{"compound": "Pd8Sn3Pb", "space_group": "Pm, No. 6", "system": "-3% uniaxial strain along [100], other dimensions held", "method": "PET-OMat-S (machine-learned potential)", "elastic strain energy [meV atom⁻¹]": 7.560, "uniaxial stress (tension positive) [GPa]": -4.884}
{"compound": "Li3NbO4", "space_group": "I4/mmm, No. 139", "method": "PBEsol", "Hill shear modulus [GPa]": 99.31, "Young's modulus (Voigt–Reuss–Hill average) [GPa]": 231.8, "single-crystal elastic constant C11 [GPa]": 362.3, "single-crystal elastic constant C12 [GPa]": 86.14, "single-crystal elastic constant C13 [GPa]": 49.32}
{"compound": "Pd5As", "space_group": "C2/m, No. 12", "method": "MACE-MPA-0 (machine-learned potential)", "E_form [eV per atom]": -0.27}
{"compound": "Hf2BAs", "space_group": "Cmcm", "method": "PBEsol", "N(E) within ~0.2 eV of E_F [states/eV per atom]": 0.362, "Hill shear modulus [GPa]": 101.5, "Young's modulus (Voigt–Reuss–Hill average) [GPa]": 246.7, "ν_VRH": 0.215, "v_L (polycrystal) [km/s]": 4.893, "polycrystalline shear wave velocity [km/s]": 2.949}